Simulation summary

crystal & space group & functional & direct optical absorption onset E_onset at 1 μm⁻¹ [eV] & calculated absorption onset relative to the band gap [eV] & direct optical absorption onset E_onset at 10 μm⁻¹ [eV] & α_dir(589 nm) [per μm] & photovoltaic efficiency limit of a 0.5 μm film from direct optical transitions [%] \\
\hline
PbMgBr4 (lead magnesium bromide) & #10 & r2SCAN shifted to the HSE06 gap + spin-orbit coupling & 3.71 & 0.45 & 3.82 & 0.00 & 0.4 \\